First-principles data

the study of a defect (r2SCAN+rVV10, against HSE06's band edges, with one trapped carrier's self-interaction removed) gives a K-on-Ba substitution (K_Ba) in Ba3TaAs3O (space group Pnma, No. 62) a defect formation energy for a midgap Fermi level, minimized over the allowed atomic chemical potentials of 0.35 eV.
the study of a defect (r2SCAN+rVV10, against HSE06's band edges, with one trapped carrier's self-interaction removed) gives a Cu-on-Zn substitution (Cu_Zn) in RbErZnSe3 (space group Cmcm, No. 63) a defect formation energy for a midgap Fermi level, minimized over the allowed atomic chemical potentials of -0.55 eV.
the study of a defect (r2SCAN, against HSE06's band edges) gives interstitial Ag (Ag_i) in Ca3Al3SbSi2O14 (space group P321, No. 150) a defect formation energy for a midgap Fermi level, minimized over the allowed atomic chemical potentials of 3.14 eV and a formation energy of the interstitial with the Fermi level at midgap, referenced to the pure element of 3.14 eV.
the study of a defect (r2SCAN, against HSE06's band edges, with one trapped carrier's self-interaction removed) predicts that interstitial Na (Na_i) in corundum-type Mg4Nb2O9 has a defect formation energy for a midgap Fermi level, minimized over the allowed atomic chemical potentials of 0.68 eV and a formation energy of the interstitial with the Fermi level at midgap, referenced to the pure element of -0.49 eV.
the study of a defect (r2SCAN, against HSE06's band edges, with one trapped carrier's self-interaction removed) gives interstitial Ga in B-Nb2O5 (space group C2/c) a defect formation energy for a midgap Fermi level, minimized over the allowed atomic chemical potentials of -3.18 eV and a formation energy of the interstitial with the Fermi level at midgap, referenced to the pure element of -3.67 eV.
the study of a defect (r2SCAN+rVV10, against HSE06's band edges) predicts that Mg on In's site in CuAu-ordered InAlAs2 (space group P-4m2) has a defect formation energy for a midgap Fermi level, minimized over the allowed atomic chemical potentials of 0.27 eV.
the study of a defect (r2SCAN, against HSE06's band edges) predicts that interstitial H (H_i) in wurtz-stannite Ag2CdSiS4 has a defect formation energy for a midgap Fermi level, minimized over the allowed atomic chemical potentials of 1.48 eV.
the study of a defect (r2SCAN, against HSE06's band edges, with one trapped carrier's self-interaction removed) gives a Zr-on-Ta substitution (Zr_Ta) in ordered LiTa0.125Nb0.875O3 (space group R3, No. 146) a defect formation energy for a midgap Fermi level, minimized over the allowed atomic chemical potentials of 0.60 eV.
the study of a defect (r2SCAN+rVV10, against HSE06's band edges) gives interstitial Si (Si_i) in Bi2OS2 (space group P4/nmm, No. 129) a defect formation energy for a midgap Fermi level, minimized over the allowed atomic chemical potentials of 1.29 eV and a formation energy of the interstitial with the Fermi level at midgap, referenced to the pure element of -3.11 eV.
the study of a defect (r2SCAN, against HSE06's band edges) predicts that a Fe-on-Si substitution (Fe_Si) in NiSi64 (space group R-3m, No. 166) has a defect formation energy for a midgap Fermi level, minimized over the allowed atomic chemical potentials of 2.59 eV.
the study of a defect (r2SCAN+rVV10, against HSE06's band edges, with one trapped carrier's self-interaction removed) gives N on O's site in KSO2Br (space group Pmmn) a defect formation energy for a midgap Fermi level, minimized over the allowed atomic chemical potentials of 2.90 eV.
the study of a defect (r2SCAN, against HSE06's band edges) gives an As-on-Se substitution (As_Se) in ordered ZnSe0.875S0.125 (space group F-43m, No. 216) a defect formation energy for a midgap Fermi level, minimized over the allowed atomic chemical potentials of 0.55 eV.
the study of a defect (r2SCAN+rVV10, against HSE06's band edges) gives B on C's site in AgC6F5 (space group P-1) a defect formation energy for a midgap Fermi level, minimized over the allowed atomic chemical potentials of 4.03 eV.
the study of a defect (r2SCAN, against HSE06's band edges) predicts that an Au-on-In substitution (Au_In) in ordered In0.75Al0.25P (space group P-43m, No. 215) has a defect formation energy for a midgap Fermi level, minimized over the allowed atomic chemical potentials of 1.62 eV.
the study of a defect (r2SCAN, against HSE06's band edges) predicts that a Bi-on-Ti substitution (Bi_Ti) in Ti2ON2 (space group P1, No. 1) has a defect formation energy for a midgap Fermi level, minimized over the allowed atomic chemical potentials of 4.07 eV.
the study of a defect (r2SCAN, against HSE06's band edges) predicts that interstitial Cl (Cl_i) in beta-gallium(III) nitride has a defect formation energy for a midgap Fermi level, minimized over the allowed atomic chemical potentials of 8.10 eV and a formation energy of the interstitial with the Fermi level at midgap, referenced to the pure element of 6.41 eV.
the study of a defect (r2SCAN, against HSE06's band edges) gives interstitial As (As_i) in SnSi2O6 (space group C2/c, No. 15) a defect formation energy for a midgap Fermi level, minimized over the allowed atomic chemical potentials of 2.59 eV and a formation energy of the interstitial with the Fermi level at midgap, referenced to the pure element of 2.59 eV.
the study of a defect (r2SCAN, against HSE06's band edges, with one trapped carrier's self-interaction removed) gives a Zn-on-In substitution (Zn_In) in InS (indium monosulfide) (space group Pnnm, No. 58) a defect formation energy for a midgap Fermi level, minimized over the allowed atomic chemical potentials of 1.12 eV.
the study of a defect (r2SCAN, against HSE06's band edges) gives interstitial Ag (Ag_i) in PdGe64 (space group R-3m, No. 166) a defect formation energy for a midgap Fermi level, minimized over the allowed atomic chemical potentials of 2.00 eV and a formation energy of the interstitial with the Fermi level at midgap, referenced to the pure element of 2.00 eV.
the study of a defect (r2SCAN, against HSE06's band edges) predicts that interstitial Cd (Cd_i) in PdSi64 (space group P-43m, No. 215) has a defect formation energy for a midgap Fermi level, minimized over the allowed atomic chemical potentials of 3.31 eV and a formation energy of the interstitial with the Fermi level at midgap, referenced to the pure element of 3.26 eV.
the study of a defect (r2SCAN, against HSE06's band edges, with one trapped carrier's self-interaction removed) predicts that interstitial Cu (Cu_i) in SnTa2O6 (space group C2/c, No. 15) has a defect formation energy for a midgap Fermi level, minimized over the allowed atomic chemical potentials of 1.42 eV and a formation energy of the interstitial with the Fermi level at midgap, referenced to the pure element of 1.42 eV.
the study of a defect (r2SCAN, against HSE06's band edges) predicts that an Al-on-Si substitution (Al_Si) in ordered Mg0.5Hg0.5SiAs2 (space group I-4, No. 82) has a defect formation energy for a midgap Fermi level, minimized over the allowed atomic chemical potentials of 0.37 eV and an E_form (lowest-energy defect site, midgap EF, growth conditions favouring the defect) of 0.34 eV.
the study of a defect (r2SCAN, against HSE06's band edges) gives interstitial H (H_i) in ordered BeSiAs0.5P1.5 (space group C2, No. 5) a defect formation energy for a midgap Fermi level, minimized over the allowed atomic chemical potentials of 1.81 eV.
the study of a defect (r2SCAN, against HSE06's band edges) gives interstitial Na (Na_i) in Zr3O3N2 (space group Cmcm, No. 63) a defect formation energy for a midgap Fermi level, minimized over the allowed atomic chemical potentials of -0.56 eV and a formation energy of the interstitial with the Fermi level at midgap, referenced to the pure element of -1.26 eV.
the study of a defect (r2SCAN, against HSE06's band edges, with one trapped carrier's self-interaction removed) gives a Sc-on-Zr substitution (Sc_Zr) in MgZrO3 (magnesium zirconate) (space group R3c, No. 161) a defect formation energy for a midgap Fermi level, minimized over the allowed atomic chemical potentials of -0.15 eV.
the study of a defect (r2SCAN, against HSE06's band edges, with one trapped carrier's self-interaction removed) predicts that interstitial Na (Na_i) in β-barium orthotitanate has a defect formation energy for a midgap Fermi level, minimized over the allowed atomic chemical potentials of -0.18 eV and a formation energy of the interstitial with the Fermi level at midgap, referenced to the pure element of -0.18 eV.
the study of a defect (r2SCAN, against HSE06's band edges, with one trapped carrier's self-interaction removed) predicts that a Cr-on-Ge substitution (Cr_Ge) in Ba5Ge2N6 (space group C2/c, No. 15) has a defect formation energy for a midgap Fermi level, minimized over the allowed atomic chemical potentials of 0.29 eV and an E_form (lowest-energy defect site, midgap EF, growth conditions favouring the defect) of 0.29 eV.
the study of a defect (r2SCAN, against HSE06's band edges) gives a Mo-on-Si substitution (Mo_Si) in 4H-silicon carbide a defect formation energy for a midgap Fermi level, minimized over the allowed atomic chemical potentials of 3.56 eV and an E_form (lowest-energy defect site, midgap EF, growth conditions favouring the defect) of 3.56 eV.
the study of a defect (r2SCAN, against HSE06's band edges) predicts that interstitial Na (Na_i) in monoclinic gallium(III) oxide has a defect formation energy for a midgap Fermi level, minimized over the allowed atomic chemical potentials of 1.57 eV and a formation energy of the interstitial with the Fermi level at midgap, referenced to the pure element of 0.23 eV.
the study of a defect (r2SCAN, against HSE06's band edges) predicts that a Zn-on-Bi substitution (Zn_Bi) in LuBi3O6 (space group R-3, No. 148) has a defect formation energy for a midgap Fermi level, minimized over the allowed atomic chemical potentials of 0.48 eV.
the study of a defect (r2SCAN, against HSE06's band edges, with one trapped carrier's self-interaction removed) gives a Sn-on-Mo substitution (Sn_Mo) in Bi2MoO6 (space group Pca2_1, No. 29) a defect formation energy for a midgap Fermi level, minimized over the allowed atomic chemical potentials of 1.60 eV.
the study of a defect (r2SCAN+rVV10, against HSE06's band edges) predicts that interstitial H (H_i) in SnSe5 (space group C2/m, No. 12) has a defect formation energy for a midgap Fermi level, minimized over the allowed atomic chemical potentials of 0.82 eV.